Simulation summary

- amorphous Ga-Zn oxide (Ga:Zn = 1:2), O atom (bonded to 1 Ga and 3 Zn; to 1 Ga and 2 Zn without the defect; 3.96 Å from the defect) at interstitial H (charge -1; as a hydroxyl; nearest metals Zn at 2.2 Å, Zn at 2.4 Å, Zn at 2.5 Å, Zn at 2.6 Å and Zn at 2.7 Å): HSE06 on r2SCAN geometries (remark: such values missed their lab check; a learned potential made the glass; metals trap two of the electrons, and in HSE06 such forms are almost never as stable as charge +1; includes a lasting rearrangement of the glass) ¹⁷O C_Q -3.40 MHz
- monoclinic hafnia, Pd_Hf center, charge +2, spin 1, about C1 symmetry, nucleus: O with 1 Pd at 2.10 Å and 3 Hf at 2.20 to 2.46 Å, 3.14 Å from the atom with the most spin: DD-PBE0 on HSE06 geometries ¹⁷O isotropic hyperfine coupling constant -6.33 MHz, A_dip(¹⁷O) (A∥ = A_iso + 2A_dip) -4.82 MHz, quadrupolar coupling constant χ of oxygen-17 -5.44 MHz, spin density integrated over the atom's Voronoi cell 0.057 electrons